According to rev-vdW-DF2//r2SCAN+rVV10, the reaction Ge2H6 → GeH2(GeH3)* + H* on amorphous HfO2 with 6.7 OH/nm² (surface cell area 1.19 nm²) (remark: not checked against measurements; one patch of a glass that a learned potential made; other bonds change too; the product is barely a minimum) has an adsorbed-product state energy with respect to the isolated reactants of 0.94 eV.